Fe6IrGe in P4/mmm
functional: DFT-r2SCAN
plasma frequency: 4.75 eV
rms Fermi velocity: 4.22 ×10⁵ m/s
resistivity times mean free path: 11.2 ×10⁻¹⁶ Ω m²
lowest plasma frequency: 4.74 eV
highest plasma frequency: 4.78 eV
resistivity times mean free path along best axis: 10.9 ×10⁻¹⁶ Ω m²

Ca₂ZnP in Amm2, No. 38
functional: DFT-r2SCAN
volume: 23 Å³ per atom

LiHgRhF₆ in P-31c, No. 163
functional: DFT-r2SCAN
volume: 13 Å³ per atom

tantalum tetrachloride in C2/m, No. 12
functional: r²SCAN with spin–orbit coupling
valence spin splitting: 0.00 meV
valence spin splitting coefficient α: 0.00 eV Å
conduction spin splitting: 0.00 meV
conduction spin splitting coefficient α: 0.00 eV Å

BiAl₂Se₄ in P4/nnc, No. 126
functional: r²SCAN+rVV10
electron mass (in the ab plane): 1.7 m_e
electron mass (along c): 2.0 m_e

ScCo₄Al₈ in I4/mmm, No. 139
functional: DFT-r2SCAN
net magnetic moment: 0.0 μB per atom

BaAu₄In₂ in I4/mcm, No. 140
functional: DFT-HSE06
calculated band gap: 0.0 eV

sodium ditungstate in Cmc2₁, No. 36
functional: DFT-r2SCAN
electrons per atom (filled shells, W 5d): 3.1
band centre from the valence band top (filled shells, W 5d): -4.34 eV
electrons per atom (filled shells, O 2p): 4.9
band centre from the valence band top (filled shells, O 2p): -2.51 eV

Nb₂Se₃S in P3m1, No. 156
functional: r²SCAN+rVV10
interband ε2 (0.5 eV): 0.40
interband ε2 (0.75 eV): 0.83
interband ε2 (1 eV): 4.6
interband ε2 (1.25 eV): 6.0
interband ε2 (1.5 eV): 6.6
interband ε2 (2 eV): 5.5

C2S in C2/c, No. 15
functional: r²SCAN shifted to the HSE06 gap
onset of direct absorption at 1 per μm: 6.75 eV
calculated onset above band gap: 0.75 eV
onset of direct absorption at 10 per μm: 7.39 eV
direct absorption at 589 nm: 0.00 per μm
efficiency of an ideal solar cell 0.5 μm thick by direct absorption: 0.0 %

Cr₄GeAsN₂ in P-6m2, No. 187
functional: DFT-r2SCAN
mean Bader charge (Cr): 1.20 e
mean Bader charge (Ge): -0.69 e
mean Bader charge (As): -0.89 e
mean Bader charge (N): -1.61 e

Ba₃AsP in P2₁/c, No. 14
functional: r²SCAN+rVV10
electrons per atom (filled shells, P 3p): 4.9
band centre from the valence band top (filled shells, P 3p): -1.50 eV

VSb₃(PO₄)₆ in P1, No. 1
functional: r²SCAN+U shifted to the HSE06 gap
calculated onset above band gap: 0.73 eV
onset of direct absorption at 10 per μm: 5.84 eV
direct absorption at 589 nm: 0.00 per μm
efficiency of an ideal solar cell 0.5 μm thick by direct absorption: 2.5 %

Sc₆Ru₅Al₇ in P6₃/mcm, No. 193
functional: DFT-r2SCAN
mean Bader basin volume (Sc): 11.5 Å³
mean Bader basin volume (Ru): 31.4 Å³
mean Bader basin volume (Al): 10.7 Å³

Sc5HfRu6 in Immm
functional: DFT-r2SCAN
unscreened plasma energy of free electrons: 6.47 eV
least unscreened plasma energy over polarisations: 6.20 eV
lowest plasmon: 11.38 eV
sunlight absorbed by an opaque piece: 41 %
daylight through a 10 nm film: 32 %
width of hyperbolic range: 0.00 eV

Y₃PtN in Cmcm, No. 63
functional: DFT-r2SCAN
formation energy: -1.3 eV per atom

Sr₂Cu₃AgGa₄ in P-4m2, No. 115
functional: DFT-r2SCAN
unscreened plasma energy of free electrons: 5.49 eV
least unscreened plasma energy over polarisations: 4.17 eV
lowest plasmon: 12.26 eV
plasmonic quality −ε1/ε2 at 633 nm: 1.4
sunlight absorbed by an opaque piece: 26 %
daylight through a 10 nm film: 35 %

Li₂VTeO₆ in Pnn2, No. 34
functional: DFT-r2SCAN
calculated least direct gap: 0.48 eV
calculated band gap with spin-orbit coupling: 0.46 eV

NaLi₂MnO₄ in Pmn2₁, No. 31
functional: r²SCAN+U
electron mass (along c): 3.4 m_e
electron mass (along a): 7.7 m_e
electron mass (along b): 9.9 m_e

Rb2Pd3PtO6 in R-3m
functional: r²SCAN with spin–orbit coupling
valence spin splitting: 0.00 meV
valence spin splitting coefficient α: 0.00 eV Å
conduction spin splitting: 0.00 meV
conduction spin splitting coefficient α: 0.00 eV Å

NaAgBe2Cl6 in C2/c
functional: DFT-r2SCAN
distance to the next valence band: 0.00 eV

YZrFe₈B₂ in P6/mmm, No. 191
functional: DFT-r2SCAN
field gradient Vzz (B): -0.80 ×10²¹ V/m²
field gradient's asymmetry (B): 0.00
quadrupole coupling size (B): 0.787 MHz
highest NQR line (B): 0.393 MHz

FrHCl₂ in Immm, No. 71
functional: r²SCAN+rVV10
hole mass (along c): 0.60 m_e
hole mass (along a): 26 m_e

DyCr₂Ge₂ in I4/mmm, No. 139
functional: DFT-r2SCAN
wavelength (dip in reflectance): 450 nm
reflectance (dip in reflectance): 39 %

La₂Rh₄PtSb₃ in P-4m2, No. 115
functional: DFT-r2SCAN
width of hyperbolic range: 0.00 eV
mean interband ε2 from 800 to 2500 nm: 36

BaYIO6 in P312
functional: DFT-r2SCAN
hole mass (in the ab plane): 4.2 m_e
hole mass (along c): 5.2 m_e

Hf₅CN₄ in I4/m, No. 87
functional: DFT-r2SCAN
volume: 12 Å³ per atom

Sr3CaV4O12 in P2/m
functional: r²SCAN+U
formation energy: -2.9 eV per atom

K2Pt(SeO3)2 in C2/m
functional: r²SCAN+rVV10
electrons per atom (filled shells, K 3p): 6.0
band centre from the valence band top (filled shells, K 3p): -13.14 eV
electrons per atom (filled shells, Pt 5d): 8.3
band centre from the valence band top (filled shells, Pt 5d): -1.79 eV
electrons per atom (filled shells, Se 4p): 2.1
band centre from the valence band top (filled shells, Se 4p): -5.78 eV

CoRhIr₆ in P4/mmm, No. 123
functional: DFT-r2SCAN
states at the Fermi level per eV per atom of its element (Co 3d): 0.72
states at the Fermi level per eV per atom of its element (Rh 4d): 0.75
states at the Fermi level per eV per atom of its element (Ir 5d): 0.73

CsBa2Co2F11 in I-4m2
functional: r²SCAN+U
quadrupole coupling size (Co): 232 MHz
highest NQR line (Co): 49.5 MHz

Pb₅SnCl₁₂ in C2/m, No. 12
functional: r²SCAN+rVV10
field gradient Vzz (Sn): 5.30 ×10²¹ V/m²
field gradient's asymmetry (Sn): 0.01